First-principles data

formula	space group	functional	computed electronic band gap [eV]
monoclinic Hf1 Si8 Ti1 Zr2	Cm, No. 8	LDA (VWN)	0.00